{"formula": "ScAgHg2", "sg": "Fm-3m", "xc": "isotropic Eliashberg theory in PBEsol", "isotropic Eliashberg T_c [K]": 0.5}
{"formula": "LiAl3", "sg": "P63/mmc", "xc": "phonons alone in r2SCAN, at 300 K", "r2SCAN electron mean free path at 300 K [nm]": 13.1}